* 2H-germanium, substitutional Ru, on 1 of 48 sublattice sites: LDA (remark: doubtful: it includes the strain energy of another functional's geometry) energy of substitution 1.40 eV
* hafnium indium gallium nitride Hf₄InGaN₂ [P-6m2], S at the N position, on 1 of 8 sublattice sites: r²SCAN (remark: doubtful) energy of substitution 2.06 eV
* intermetallic Y₅Ga₂Sn [Fmmm], In at the Sn position, on 1 of 4 sublattice sites: PBEsol (remark: doubtful: it relaxed to a cell whose proportions differ from the given one's by over 8%) energy of substitution 0.88 eV
* intermetallic MgHfIr₂ [P4/mmm], Cd at the Mg position, on 1 of 8 sublattice sites: SevenNet-0+D3(BJ) (machine-learned potential) energy of substitution 1.00 eV
* Ag2CuAlSe4 [I-4], In substituting for Cu, 1 in 4: LDA (remark: doubtful: it includes the strain energy of another functional's geometry) energy of substitution -1.39 eV
* TiNb2Si6 [C222], As substituting for Si (next to 4 Nb, 9 Si and 1 Ti), 1 in 24: r2SCAN+D3(BJ)-ATM (remark: doubtful: it includes the strain energy of another functional's geometry) energy of substitution 0.15 eV
* Sr3Lu4O9 [R3], Y substituting for Lu (site 3 of 4), 1 in 8: r2SCAN+rVV10 energy of substitution -0.04 eV
* intermetallic Hf₂Pd₉Sn [P4/mmm], Ta at the Hf position, on 1 of 4 sublattice sites: r²SCAN energy of substitution 1.85 eV